O in P42/mnm | r2SCAN+SOC | largest local spin magnetic moment μ_spin 0.834 μB | largest magnitude of the atomic orbital moment μ_L 0.001 μB
intermetallic Sr2AuZn in P2_1/m, No. 11, -1.5% (001) biaxial strain | DFT (r2SCAN) | lattice parameter along the a axis 6.202 angstrom | lattice constant b 4.453 angstrom | unit cell dimension c 9.117 angstrom | ρ_calc 6.062 g/cm3 | avg. NN distance r_NN 2.979 angstrom | shortest center-to-vertex distance in the Zn coordination polyhedron 2.650 angstrom
monoclinic Cu2S3Si in Cc, No. 9, +1.5% (001) biaxial strain | r2SCAN+D3(BJ)-ATM | volume per atom 17.5 Å3/atom
intermetallic Pt3Zn4 in R-3m, No. 166 | HISS | volume per atom 15.4 Å3/atom
intermetallic Co2Au2In3Sn in Pmm2, No. 25 | SOGGA | DOS within ~0.2 eV of E_F 0.750 states/eV per atom | degree of spin polarisation around E_F -37.35 % | largest local spin magnetic moment μ_spin 0.952 μB
Co9B2Ge4 in I-42m, +4.5% uniaxial strain along [001] | BEEF-vdW | DOS within ~0.4 eV of E_F 0.831 states/eV per atom | degree of spin polarisation around E_F -27.22 % | largest local spin magnetic moment μ_spin 0.696 μB
intermetallic AgInSn in C2/m, No. 12 | DFT-PBEsol | volume per atom 24.1 Å3/atom
intermetallic CoCu3 in Cmmm, No. 65, in the unit cell of CoPt3 | HISS | net spin moment 0.49 μ_B/atom